| Compound | Case | Method | Remark | Bader effective charge of chlorine in the ground state [e] | net Bader charge of the core-ionized chlorine atom, core-hole charge included [e] | Screening electrons gained by the adsorbate with the core hole (Bader count, which overstates charge transfer) |
|---|---|---|---|---|---|---|
| clean m-HfO2(001) | Cl atom (bonded to Si; one of 2 alike) of intact adsorbed SiCl4, surface coverage 0.95 nm⁻² | r2SCAN on r2SCAN+rVV10 geometries | the surface is metastable, as it has a lower form; at best metastable, as a reacted form is lower | -0.74 | 0.02 | 0.18 |
| AlN(0001) surface with three F atoms per four surface Al atoms | Cl atom (bonded to Si, and to Al of the surface) of intact adsorbed SiMe3Cl, surface coverage 1.00 nm⁻² | r2SCAN on r2SCAN+rVV10 geometries | the slab has an unscreened polarization field; at best metastable, as a reacted form is lower; a bond of the surface opens | -0.76 | -0.04 | 0.16 |